{"formula": "Co3Ni", "sg": "I4/mmm", "case": "(100) surface, 3.5 Å film", "xc": "DFT (r2SCAN)", "surface energy per unit area [J m⁻²]": 2.47}
{"formula": "Pt₃V(0001) surface", "sg": "P6₃/mmc", "case": "film thickness 6.7 Å", "xc": "CHGNet 0.3.0 (machine-learned potential)", "surface energy per unit area [J m⁻²]": 0.94}
{"formula": "Al₂AuCa(001) surface", "sg": "Cmcm", "case": "film thickness 10.5 Å", "xc": "TM", "remark": "doubtful: it includes the strain energy of another functional's geometry", "surface energy per unit area [J m⁻²]": 1.55}
{"formula": "La₂N₄W(001) surface", "sg": "Fddd", "case": "film thickness 6.6 Å", "xc": "PET-MAD-S 1.6+D3(BJ) (machine-learned potential)", "surface energy per unit area [J m⁻²]": 1.25}
{"formula": "TaCo", "sg": "Cmcm", "case": "(110) surface, 12.7 Å film", "xc": "vdW-DF2", "remark": "doubtful: it includes the strain energy of another functional's geometry", "surface energy per unit area [J m⁻²]": 2.06}
{"formula": "CrB-type zirconium monosilicide(100) surface", "case": "film thickness 11.2 Å", "xc": "PET-MAD-S 1.6 (machine-learned potential)", "surface energy per unit area [J m⁻²]": 2.40}
{"formula": "Au₄Cu₅Zn(010) surface", "sg": "C2/m", "case": "film thickness 7.7 Å", "xc": "GAM", "remark": "doubtful: it includes the strain energy of another functional's geometry", "surface energy per unit area [J m⁻²]": 0.98}
{"formula": "CoF₆Rh(112̄0) surface", "sg": "R3̄", "case": "film thickness 7.4 Å", "xc": "hybrid DFT (HSE06)", "remark": "doubtful: it includes the strain energy of another functional's geometry", "surface energy per unit area [J m⁻²]": 0.39}
{"formula": "Co₃Ti(0001) surface", "sg": "P6₃/mmc", "case": "film thickness 18.5 Å", "xc": "PET-OMat-S (machine-learned potential)", "surface energy per unit area [J m⁻²]": 2.19}
{"formula": "rock salt lead polonide(110) surface", "case": "film thickness 11.6 Å", "xc": "DFT (r2SCAN)", "surface energy per unit area [J m⁻²]": 0.37}
{"formula": "GeS₂SiY₄(100) surface", "sg": "I4̄m2", "case": "film thickness 5.6 Å", "xc": "DFT (r2SCAN)", "surface energy per unit area [J m⁻²]": 0.78}
{"formula": "Pd4Au4Ag", "sg": "I4/mmm", "case": "(100) surface, 4.2 Å film", "xc": "DFT (r2SCAN)", "surface energy per unit area [J m⁻²]": 1.49}
{"formula": "AgGa₂Pt₂(100) surface", "sg": "P4/mbm", "case": "film thickness 7.4 Å", "xc": "r2SCAN+SOC", "surface energy per unit area [J m⁻²]": 1.48}
{"formula": "Co₂Fe₇(0001) surface", "sg": "P3̄m1", "case": "film thickness 14.6 Å", "xc": "EAM (force field)", "surface energy per unit area [J m⁻²]": 1.98}
{"formula": "CoRuY₂(110) surface", "sg": "Fm3̄m", "case": "film thickness 11.8 Å", "xc": "DFT (r2SCAN)", "remark": "doubtful: the reference from which the result counts may be unsound", "surface energy per unit area [J m⁻²]": 1.24}
{"formula": "Y2SnC", "sg": "P63/mmc", "case": "(10-10) surface, 6.2 Å film", "xc": "hybrid DFT (HSE06)", "remark": "doubtful: it includes the strain energy of another functional's geometry", "surface energy per unit area [J m⁻²]": 1.29}